| compound | case | theory | remark | transition-state destabilization relative to the clean surface, both energies referenced to the gas (positive = less stable) [eV] |
|---|---|---|---|---|
| breakup of surface-bound CNC(CH2)NC into adsorbed CH2CNC and CN fragments on the (0001) face of ruthenium already carrying 7.9 CH per square nanometer | 1.02 nm² surface supercell | r2SCAN+rVV10//rev-vdW-DF2 | the same calculation in rev-vdW-DF2 missed its lab check on clean surfaces' barriers; the layer has a lower arrangement that the search missed; counts from the reactant's rearranged layer | 0.78 |
| scission of surface-bound RhH(PF3)4 into surface-bound RhH(PF3)3 and PF3 on Rh(111) predosed with P to 5.1 atoms/nm² | 1.57 nm² surface supercell | RPBE//rev-vdW-DF2 | it binds differently on the clean surface; the clean surface's cell may differ in width; the clean surface's value is doubtful | 0.07 |
| the reaction HCOOH* → HCOO* + H* on Mo(110) precovered with 1.7 PhEt per nm² | 1.75 nm² cell, PhEt: ethylbenzene | r2SCAN+rVV10//rev-vdW-DF2 | the same calculation in rev-vdW-DF2 missed its lab check on clean surfaces' barriers; the search may have missed a lower arrangement of the layer; the clean surface's cell may differ in width | -0.08 |
| reaction Ni(CH2CHCH2)(Cp)* → Ni(Cp)* + CH2CHCH2* on Al/Ni-terminated NiAl(110) precovered with 12.8 Al per nm² | 0.94 nm² surface supercell | rev-vdW-DF2 | this method missed its lab check on clean surfaces' barriers; DFT didn't follow the whole path; it binds differently on the clean surface; the clean surface's value is doubtful | -0.88 |
| elementary step H2* → 2H* on Ir(111) in the presence of 1.9 CH2CHCH2* per nm² | 1.03 nm² surface supercell | r2SCAN+rVV10//rev-vdW-DF2 | the same calculation in rev-vdW-DF2 missed its lab check on clean surfaces' barriers; the saddle is mainly another motion than the bond's breaking; the clean surface's value is doubtful | 0.05 |
| the reaction Al(CH3)3* → Al(CH3)2* + CH3* on Al-terminated θ-CuAl2(001) precovered with 5.5 Cl per nm² | 1.46 nm² cell | r2SCAN+rVV10//rev-vdW-DF2 | the same calculation in rev-vdW-DF2 missed its lab check on clean surfaces' barriers; the surface itself rearranges; the layer rearranges into a higher form than its reference, and a lower one may exist; it binds differently on the clean surface | 0.87 |
| reaction MoF* → Mo* + F* on Si-terminated tetragonal MoSi2(112) precovered with 12.1 F per nm² | 1.24 nm² surface supercell | RPBE//rev-vdW-DF2 | the barrier may be too high, as the path starts above the reactants' lowest state; the surface itself rearranges; the layer rearranges into a higher form than its reference, and a lower one may exist; may include a further rebuilding of the surface | 3.58 |